Calculations on Cu7Mn11O24 [C2/m] with r2SCAN+U yield a formation energy of -1.58 eV atom⁻¹.
Calculations on Ta<sub>6</sub>Mo<sub>3</sub>Fe [No. 11] with r²SCAN yield a formation energy of -0.09 eV atom⁻¹.
With r²SCAN, we obtain for Ca3MgIn2 [P4/mmm] a formation energy of -0.42 eV atom⁻¹.
With r2SCAN+U, we obtain for YbCrF<sub>5</sub> [No. 15] a formation energy of -3.55 eV atom⁻¹.
Calculations on Ta<sub>7</sub>Mo [No. 47] with r²SCAN yield a formation energy of -0.05 eV atom⁻¹.
With r2SCAN+rVV10, we obtain for BeBrCl [Ima2] a formation energy of -1.41 eV atom⁻¹.
With r²SCAN, we obtain for Ag<sub>3</sub>Au<sub>7</sub>Sn<sub>2</sub> [No. 10] a formation energy of -0.01 eV atom⁻¹.
With r2SCAN+rVV10, we obtain for Cs4NaPu3Br12 [Im-3m] a formation energy of -1.96 eV atom⁻¹.
Calculations on SrNi12B6 [R-3m] with r²SCAN yield a formation energy of -0.35 eV atom⁻¹.
Calculations on SrIrSi [No. 198] with r²SCAN yield a formation energy of -0.79 eV atom⁻¹.
With r²SCAN, we obtain for CsSr(CO<sub>3</sub>)<sub>2</sub> [No. 15] a formation energy of -1.95 eV atom⁻¹.
With r2SCAN+rVV10, we obtain for BaPdZrTe3 [P21/m] a formation energy of -1.29 eV atom⁻¹.
Calculations on SrMgIn<sub>2</sub> [No. 123] with r²SCAN yield a formation energy of -0.38 eV atom⁻¹.
With r²SCAN, we obtain for Fe<sub>3</sub>Al<sub>2</sub>Si [No. 194] a formation energy of -0.27 eV atom⁻¹.
Calculations on Ba<sub>4</sub>SiAt<sub>4</sub> [No. 12] with r2SCAN+rVV10 yield a formation energy of -1.41 eV atom⁻¹.
With r²SCAN, we obtain for Ba<sub>2</sub>Zn<sub>15</sub>Al<sub>2</sub> [No. 166] a formation energy of -0.17 eV atom⁻¹.
Calculations on BaMgGa<sub>2</sub>Al<sub>2</sub> [No. 164] with r²SCAN yield a formation energy of -0.30 eV atom⁻¹.
Calculations on CuMnVS<sub>4</sub> [No. 74] with r²SCAN yield a formation energy of -0.92 eV atom⁻¹.
Calculations on Ba<sub>5</sub>Zn<sub>2</sub>Sn [No. 140] with r²SCAN yield a formation energy of -0.36 eV atom⁻¹.
Calculations on LiSrIrF<sub>6</sub> [No. 149] with r²SCAN yield a formation energy of -2.81 eV atom⁻¹.
With r²SCAN, we obtain for Ti<sub>12</sub>Zn<sub>3</sub>Sb [No. 47] a formation energy of -0.19 eV atom⁻¹.
Calculations on ScZr<sub>5</sub>Au<sub>6</sub> [No. 8] with r²SCAN yield a formation energy of -0.60 eV atom⁻¹.
Calculations on Cu<sub>4</sub>Ag<sub>3</sub>Au<sub>2</sub> [No. 12] with r²SCAN yield a formation energy of 0.03 eV atom⁻¹.
Calculations on Zr<sub>2</sub>RuPt<sub>3</sub>Si<sub>4</sub> [No. 115] with r²SCAN yield a formation energy of -0.98 eV atom⁻¹.
With r²SCAN, we obtain for Sr<sub>2</sub>AgCuS<sub>2</sub>F<sub>2</sub> [No. 115] a formation energy of -2.25 eV atom⁻¹.
With r²SCAN, we obtain for HfTaRu2 [Fm-3m] a formation energy of -0.59 eV atom⁻¹.
With r²SCAN, we obtain for CuCrHfS4 [P2/m] a formation energy of -1.17 eV atom⁻¹.
With r²SCAN, we obtain for Zr<sub>6</sub>Pt<sub>2</sub>P [No. 189] a formation energy of -0.89 eV atom⁻¹.
With r²SCAN, we obtain for Ca<sub>5</sub>Ag<sub>2</sub>Zn [No. 140] a formation energy of -0.24 eV atom⁻¹.
With r²SCAN, we obtain for Y<sub>2</sub>Au<sub>2</sub>Zn<sub>15</sub> [No. 166] a formation energy of -0.32 eV atom⁻¹.
Calculations on Fr<sub>2</sub>(NO<sub>2</sub>)(NO<sub>3</sub>) [No. 46] with r²SCAN yield a formation energy of -0.99 eV atom⁻¹.
Calculations on YScZn<sub>4</sub> [No. 191] with r²SCAN yield a formation energy of -0.44 eV atom⁻¹.